DFT results

GaSb (F-43m) with Y on 3.12% of the Ga sites (5.5×10²⁰ cm⁻³), periodic array of neutral dopants, at the undoped r2SCAN+rVV10 lattice, site symmetry 3m, no spin-orbit coupling
functional: TASK on r²SCAN geometries
remark: not checked against measurements; another form is close in energy, and other methods may prefer it
energy of the lowest VBM-derived level in the doped crystal relative to the undoped VBM: 0.051 eV
SW of the lowest VBM sublevel: 86 %
dopant-induced energy shift of the second-lowest-lying state split from the valence-band edge: 0.114 eV
second-lowest-sublevel spectral weight of the split valence band edge Ev: 8 %

interstitial F in amorphous Ga-Zn-O with an Ga/Zn atomic ratio of 1/2, mean over sites, Fermi level at the conduction band minimum, against ½F₂
functional: HSE
remark: a learned potential made the glass; not checked against measurements
formation energy at charge -1: -3.58 eV

(101)-oriented alpha-cristobalite SiO₂ with 4.9 Q3 Si-OH surface sites per nm², band of the rock of CH3 bonded to Si (mixed with the antisymmetric Si-C stretch of CH3 bonded to Si; the 2nd highest in wavenumber of 3 such; 2 modes per cell) at the reacting site before the step O-SiMe3* + InMe3 → O-InMe2* + SiMe4 (earlier: SiMe3(NMe2) binds at O-H and loses NMe2 as HNMe2), simulation cell of 1.6 nm²
functional: r²SCAN+rVV10
remark: such values missed their lab check in r2SCAN+rVV10
intensity-weighted average harmonic wavenumber: 763 cm^-1
harmonic band position after H → D exchange: 621 cm^-1

RuCp2 adsorbed on GaN(0001), with three F for every four top Ga atoms, not dissociated, surface concentration 0.95E14 cm-2
functional: r²SCAN+rVV10
remark: the slab has an unscreened polarization field; a bond of the surface opens
minimum C-Ga distance between adsorbate C and surface Ga: 2.03 angstrom
largest Δr(C–H) upon adsorption: 0.111 angstrom
maximum adsorption-induced C–C bond length change: 0.061 angstrom
largest Δr(Ru–C) upon adsorption: 0.054 angstrom

Si₃N₄/Al₀.₂₅Ga₀.₇₅N system (polar Al₀.₂₅Ga₀.₇₅N orientations), Si atom (bonded to 4 N at 1.66 to 1.76 Å; 3.4 Å from the defect's centre; 3.3 Å into the amorphous Si3N4 from the interface at the N face (000-1) of Al0.25Ga0.75N) at an N vacancy (charge -1; 4.0 Å into the amorphous Si3N4 from the interface at the N face (000-1) of Al0.25Ga0.75N) in a stack
functional: r²SCAN ΔSCF on HSE06 geometries
remark: atoms' shifts narrowly missed their lab check; one small model of the interface; a bond of the stack has broken; the frozen core made Si's shifts 12% too large in test molecules
EB − ⟨EB⟩ for Si 2p (average taken inside the amorphous Si₃N₄ without the defect): -0.95 eV

amorphous indium zinc oxide with an atomic In:Zn ratio of 5:1, Zn atom (bonded to 4 O; 3.04 Å from the defect) at an O vacancy (charge 0; the missing O was bonded to 3 In; nearest metals In at 1.8 Å, In at 1.9 Å, In at 2.4 Å, Zn at 3.0 Å and In at 3.8 Å)
functional: r²SCAN
remark: such values missed their lab check; a learned potential made the glass
⁶⁷Zn C_Q: -20.4 MHz
EFG tensor asymmetry: 0.47

a-InGaZnO (In:Ga:Zn = 2:1:3), O atom (bonded to 1 In and 3 Zn; 2.60 Å from the defect) at interstitial H (charge -1; as H on metal; nearest metals Zn at 1.7 Å, In at 1.8 Å, Zn at 2.7 Å, Zn at 2.8 Å and Zn at 3.0 Å)
functional: LAK on r²SCAN geometries
remark: such values missed their lab check; a learned potential made the glass; usually not the lowest form at this charge; includes a lasting rearrangement of the glass
¹⁷O quadrupole coupling constant (C_Q): -1.93 MHz

bare W(110), Cl atom (bonded to 3 W of the surface; one of 3 alike) of reacted NbCl5 (split into Cl2Nb (on W) and 3 × Cl (on W)), coverage 0.88 per nm²
functional: PBEsol ΔSCF on r²SCAN+rVV10 geometries
remark: not checked against measurements; other products may be lower
ΔEB(Cl 2p3/2) + Φ(adsorbate-free surface), relative to the average over 5 Cl bonded to Nb in gaseous NbCl₅: -1.38 eV

the first transition state in the aqueous cleavage of the Hf-N bond of HfF3-NHHf(OH)3 (a cluster model of the oxidised surface of a nitride of Hf) by F⁻, 3 further explicit waters, etchant at 1 mol/L, a path on which the metal first binds the new group; at this point: Hf-F forms
functional: ωB97M-V/SMD//B3LYP-D4
WBI of the Hf–N bond to the leaving group: 0.50
intrinsic atomic orbital (IAO) charge on the Hf center: 1.87 e
IAO charge on the leaving N: -1.00 e
Hf-F Wiberg bond order (forming bond): 0.07

non-crystalline Ga₂O₃, reaction Ga-O + H2 → Ga-H + H-O of one molecule with one Ga-O bond, breaking one 1.79 Å bond, chosen for its low saddle-point energy, between an attacked Ga with 4 O ligands and a leaving O linking 2 Ga at an angle of 103°
functional: r²SCAN+rVV10
remark: not checked against measurements; a learned potential made the glass; other bonds change too; the search is unsure in glasses with a metal; includes a lasting rearrangement of the glass
insertion energy of the intact molecule from the gas phase to a site beside the bond in the empty glass: 0.09 eV

amorphous indium gallium oxide with an atomic In:Ga ratio of 1:1, O atom (bonded to 4 In; 3.70 Å from the defect) at an O vacancy (charge +2; the missing O was bonded to 3 In and 1 Ga; nearest metals In at 2.4 Å, In at 2.4 Å, Ga at 2.5 Å, In at 2.6 Å and Ga at 3.1 Å)
functional: r²SCAN
remark: not checked against measurements; a learned potential made the glass; includes a lasting rearrangement of the glass; without the cell's charged background, about 0.2 eV higher per unit of positive charge; with the core hole its sign may differ
O 1s binding energy shift in the initial-state approximation, relative to the O mean in the pristine film: 0.16 eV
O 1s binding energy shift in the initial-state approximation, relative to the same atom without the defect: 0.03 eV

4H-silicon carbide, carbon-oxygen pair (Cᵢ–Oᵢ), μ_tot(q = +1) = 1 μB, μ_tot(q = 0) = 0 μB
functional: r²SCAN
remark: such energies were too low in their lab check
vertical emission energy for recombination of a conduction band electron with the defect in charge state +1: 0.38 eV
vertical photoionization energy for electron emission from charge state 0: 1.82 eV
vertical emission energy for radiative hole capture at charge state 0: 0.79 eV
vertical optical ionization energy, hole to the valence band, initial charge state +1: 2.23 eV